Formula & Symmetry & Case & observed & Method & Result \\
\hline
orthorhombic Mn$_2$O$_4$Zn & Imma & (001) plane strained biaxially by -0.5% & unstrained Mn2O4Zn (hetaerolite, I41/amd): density 5.2 g/cm³ & DFT (PBE) & a 5.836 Å; unit cell dimension b 5.943 Å; cell length c 8.762 Å; ρ 5.229 g/cm^3; mean nearest-neighbor separation 1.958 Å; shortest O–neighbor distance in the first coordination shell 1.918 Å \\
trigonal Al$_4$BN$_6$Y & P3m1 & under 3 GPa & - & r2SCAN meta-GGA & conduction-band effective mass 1.84 m_e \\